amorphous SiO2 with 4.1 OH/nm², band of the O-H stretch of hydrogen-bonded OH bonded to Si (the higher in wavenumber of 2 such; one mode per cell) at the reacting site after the step O-H* + SiH3(NiPr2) → O-SiH3* + HNiPr2, computational cell 1.5 nm² in area | GGA-PBEsol (remark: such values missed their lab check in r2SCAN+rVV10; one small patch, and a learned potential made the glass; the product may have lower forms) | harmonic vibrational frequency: 3330 cm⁻¹
pristine β-Si3N4(0001), band of the rock of CH3 bonded to N (mixed with the rock of CH3 bonded to C; twist of CH2 bonded to C and N; the highest in wavenumber of 3 such; one mode per cell) at the reacting site after the step Hf(NEtMe)4 → Hf(NEtMe)3* + NEtMe*, computational cell 1.5 nm² in area | GGA-PBEsol (remark: such values missed their lab check in r2SCAN+rVV10; the product may have lower forms) | harmonic vibrational frequency: 1197 cm⁻¹
zinc blende SiGe [F-43m], C_i center, an ordered alloy, charge -1, Cs symmetry, local vibrational mode: the 2nd highest of 3, mainly a stretch of Ge-C | HSE06 at r2SCAN's lattice | harmonic vibrational frequency (64-site supercell, single k-point): 740 cm⁻¹
Si(100)-(2×1), with one NH2 and one H on each dimer, and every NH2 on the same side of the row, band of the antisymmetric Si-N stretch of NH bonded to two Si (one mode per cell) at the reacting site after the step N-H* + SiMe3(NMe2) → N-SiMe3* + HNMe2, 1.2 nm² cell | r2SCAN+rVV10 (remark: the product may have lower forms) | harmonic vibrational frequency: 953 cm⁻¹
H/Ge(001)-(2×1) (fully covered apart from the reacting sites), band of the bend of GeH bonded to two Ge (the lower in wavenumber of 2 such; one mode per cell) at the reacting site after the step GeH3* → GeH* + H2(g) (at the two atoms of one dimer (Ge-GeH3 and Ge-H)), computational cell 2.6 nm² in area | rev-vdW-DF2 (remark: the product may have lower forms) | harmonic vibrational frequency: 429 cm⁻¹
bare AlN(10-10), band of the antisymmetric Al-N stretch of N bonded to two Al and Mo (mixed with the skeletal bend at Mo bonded to Cl, N and two O; one mode per cell) at the reacting site after the step MoO2Cl2 → MoO2Cl* + Cl*, computational cell 0.9 nm² in area | rev-vdW-DF2 (remark: the product may have lower forms) | harmonic vibrational frequency: 691 cm⁻¹
2H-WSe2, nearest-neighbor Nb_W–N_Se pair, 2H polytype, at the measured lattice, charge 0, Cs symmetry, local vibrational mode: the 3rd highest of 3 | GGA-PBEsol | harmonic frequency: 565 cm⁻¹
alpha-Al2O3, nearest-neighbor H_i–F_O pair, charge -2, C1 symmetry, local vibrational mode: the 2nd highest of 3, a bend or wag of H across its bonds to Al and Al | RPBE at r2SCAN's lattice | harmonic vibrational frequency (80-site supercell, single k-point): 1343 cm⁻¹